DFT results

PBEsol on HSE06 geometries predicts that a Mn–Li defect pair (MnGa–LiGa) in wurtzite gallium mononitride (charge -2, spin 2, about Cs symmetry, nucleus: Ga with 4 N at 1.89 to 1.97 Å, 3.13 Å from the atom with the most spin, mean of 2 alike) (remark: the isotropic part lacks core polarization) has an isotropic ⁶⁹Ga hyperfine coupling a of 14.6 MHz and an axial ⁶⁹Ga hyperfine coupling b (A∥ = a + 2b) of 0.86 MHz.